- CuPt-ordered In₀.₅Ga₀.₅Sb: DFT-HSE06 (remark: doubtful: the result may owe much to the strain of another method's geometry) calculated energy band gap 0.00 eV; vs experimental value: In0.5Ga0.5Sb (alloy, F-43m): band gap 0.43 eV
- rutile molybdenum dioxide, (001) slab, thickness t = 4.7 Å: DFT-PBEsol nearest-neighbor distance averaged over all atoms 1.867 angstrom, height difference between the highest and lowest nuclei in the film 2.761 angstrom, minimum atomic pair distance r_min 1.848 angstrom
- ordered NbAs₀.₅P₀.₅ (Imm2), Te substituting for P, substituted fraction x = 1/9: PBE+rVV10L (remark: doubtful: the average over energy may be far from the value at the Fermi level itself, and can even change the other way) electronic DOS in a window of about ±0.4 eV centered on the Fermi energy 0.293 states/eV per atom
- Au₂In₂SnSb (Pmm2), Zn substituting for In (site 1 of 4), substituted fraction x = 1/8: DFT-PBEsol unit-cell parameter a 4.639 angstrom, b lattice parameter 4.683 angstrom, cell parameter along the c axis 13.22 angstrom, average distance from the dopant site to its 10 nearest neighbors 3.064 angstrom, relative change in mean atomic volume -1.671 %
- NiPS3 (C2/m): MACE-MPA-0 (machine-learned potential) (remark: not the ground state; doubtful: it includes the strain energy of another functional's geometry) formation energy from the elements -0.18 eV per atom
- hcp Al (P63/mmc): DFT-PBEsol (remark: doubtful) electronic DOS in a window of about ±0.4 eV centered on the Fermi energy 0.390 states/eV per atom
- ordered PdGe₀.₅Si₀.₅ (Pmn2₁): WC electronic DOS in a window of about ±0.4 eV centered on the Fermi energy 0.273 states/eV per atom
- ordered Hf₀.₅Zr₀.₅O₂ (Pmmn), (010) slab, thickness t = 8.9 Å: DFT-PBEsol valence band maximum below the vacuum level 5.13 eV
- CsLaS₂ (R3̄m): DFT-PBEsol second-order elastic constant C44 20.98 GPa, ν (Hill average) 0.272, longitudinal sound speed in the polycrystalline material 3.956 km s⁻¹, aggregate shear-wave velocity V_S 2.215 km s⁻¹, Debye temperature (elastic) 232.4 K
- bcc Fe (Im-3m), (111) surface, 6.4 Å film: optB88-vdW (remark: doubtful: it includes the strain energy of another functional's geometry) γ_surf 3.15 J m-2; vs experimental value: Fe (bcc, Im-3m): mean surface energy 2.1 J/m²
- R-niobium pentoxide, (100) slab, thickness t = 19.4 Å: revPBE valence band maximum below the vacuum level 5.52 eV; vs experimental value: Nb2O5 (phase not stated): ionisation energy 7.79 eV
- Hf₃CN₂ (P2/m), O substituting for N (site 1 of 3), O doping level: 25%: DFT-PBEsol electronic DOS in a window of about ±0.4 eV centered on the Fermi energy 0.277 states/eV per atom
- ordered CdS₀.₂Te₀.₈ (R3m): PET-MAD-S 1.6 (machine-learned potential) volume per atom 33.1 Å³ per atom
- TiMoS₂Se₂ (P3m1), As substituting for S (next to 3 Mo), substituted fraction x = 1/8: rVV10 electronic DOS in a window of about ±0.4 eV centered on the Fermi energy 0.428 states/eV per atom
- ordered Mg₀.₅Zn₀.₅O (R3̄m), (101̄0) slab, thickness t = 3.5 Å: MACE-MPA-0 (machine-learned potential) γ_surf 1.39 J m-2
- ScIn₃Te₄ (I4̄2m), (100) slab, thickness t = 12.4 Å: DFT-HSE06 calculated direct gap E_g,dir 0.803 eV
- Si₄Ge₂CSn (Cm): DFT-PBE Ge–neighbour distance averaged over the 4 closest atoms 2.426 angstrom, C–neighbour distance averaged over the 4 closest atoms 2.130 angstrom
- PbSnSTe (R3m): DFT-r2SCAN unit-cell parameter a 4.366 angstrom, cell parameter along the c axis 21.54 angstrom
- w-BN (P63mc), (11-20) surface, 5.1 Å film: DFT-PBEsol valence band maximum below the vacuum level 6.61 eV
- zinc tin arsenide (R3m), Te substituting for As (next to 1 Sn and 3 Zn), substituted fraction x = 1/14: DFT (LDA) (remark: doubtful: it includes the strain energy of another functional's geometry) substitution energy E_sub 0.02 eV
- ordered Zr₀.₅Ti₀.₅H₂ (C2/m), neutral C interstitial, periodic cell with 24 atoms: LAK electronic DOS in a window of about ±0.4 eV centered on the Fermi energy 0.348 states/eV per atom
- ordered In₀.₈Al₀.₂As₀.₄Sb₀.₆ (Cm), (010) slab, thickness t = 4.5 Å: PBE+D3(BJ) calculated direct gap E_g,dir 1.571 eV
- zinc sulfide (Cm), neutral vacant Zn site (site 6 of 7), Zn-rich limit, 42-atom supercell: DFT-PBEsol ΔE_f 4.12 eV
- Be4NiSi (F-43m), neutral Be-on-Si antisite, 24-atom cell, from the pure elements: DFT-PBEsol ΔE_f -0.86 eV
- hafnium oxide (Pca2₁), (100) slab, thickness t = 5.2 Å: DFT-PBEsol nearest-neighbor distance averaged over all atoms 1.987 angstrom, height difference between the highest and lowest nuclei in the film 4.476 angstrom, minimum atomic pair distance r_min 1.983 angstrom
- GeSi3 (Cmcm), P substituting for Si (next to 2 Ge and 2 Si), 4.17% P: DFT-PBEsol unit-cell parameter a 7.758 angstrom, b lattice parameter 10.93 angstrom, cell parameter along the c axis 3.895 angstrom, average distance from the dopant site to its 4 nearest neighbors 2.374 angstrom, relative change in mean atomic volume -0.595 %
- SnSiO4 (P-421m), (100) surface, 4.5 Å film: HSE06+D3(BJ)-ATM CBM depth below vacuum 4.88 eV
- PdNiGeSi (Pmn2₁), (100) slab, thickness t = 5.2 Å: PW91 work function φ 4.50 eV
- RhCo (R3̄m), (112̄0) slab, thickness t = 7.8 Å: DFT-PBEsol γ_surf 2.62 J m-2
- Zr₂AlN₃ (I4/mmm): DFT-PBEsol volume per atom 10.9 Å³ per atom
- MgInAlO₄ (Imma), neutral O interstitial, periodic cell with 28 atoms: HSE06@PBE calculated largest energy gap near the Fermi level 4.368 eV, calculated energy gap between occupied and unoccupied states 4.368 eV
- InAl₅ (C2/m): DFT-PBE electronic DOS in a window of about ±0.2 eV centered on the Fermi energy 0.421 states/eV per atom